DFT results

At the PET-OMat-S (machine-learned potential) level, MoTi (R-3m) shows a cell volume per atom of 16.3 A^3/atom.
At the MACE-MPA-0 (machine-learned potential) level, Ba3SnTi2O9 (P4/mmm) (at 16 GPa) shows a cell volume per atom of 12.5 A^3/atom.
At the MACE-MPA-0 (machine-learned potential) level, Ga3ScCu4O8 (P-3m1) shows a cell volume per atom of 12.0 A^3/atom.
According to EAM (force field), NiCoPt2 (P2/m) has a cell volume per atom of 12.8 A^3/atom.